- tetragonal SrCaTi₂O₆ (space group I-42m), neutral lithium in an interstitial position (Liᵢ), supercell size: 40 atoms, reference: pure elements: PET-OMat-S (machine-learned potential) defect formation energy 0.35 eV
- YCdInO4 (space group R3m), neutral In vacancy, 28-atom cell, from the pure elements: r2SCAN+D3(BJ) defect formation energy 8.60 eV
- hexagonal ordered Mg₀.₅Zn₀.₅O (space group P-6m2), neutral zinc on the magnesium site (ZnMg), supercell size: 32 atoms, reference: pure elements: RPBE (remark: doubtful: it includes the strain energy of another functional's geometry) defect formation energy 2.51 eV
- GeSi4C4Sn (space group P3m1), neutral C vacancy (site 1 of 4), 30-atom cell, from the pure elements: GGA-PBEsol (remark: doubtful: a reported test of magnetic order or of stability may not show what is said of it) defect formation energy -1.87 eV
- monoclinic HfTiTa₂Si₈ (space group Pm), neutral tantalum on the silicon site (TaSi) (site 3 of 8), supercell size: 24 atoms, reference: pure elements: PET-OMat-S (machine-learned potential) defect formation energy 1.47 eV
- orthorhombic LiAl₅O₈ (space group Pmna), neutral aluminum vacancy defect (VAl) (site 3 of 3), supercell size: 28 atoms, reference: pure elements: GGA-PBEsol defect formation energy 12.37 eV
- tetragonal HfZrSi₂O₈ (space group I-4m2), neutral hydrogen in an interstitial position (Hᵢ), supercell size: 36 atoms, reference: pure elements: PET-OMat-S (machine-learned potential) defect formation energy 0.89 eV
- ZrTi₃Te₄P₂, neutral phosphorus vacancy defect (VP) (next to 4 Ti and 2 Zr) in a sheet, supercell size: 20 atoms, reference: pure elements: GGA-PBEsol defect formation energy 3.95 eV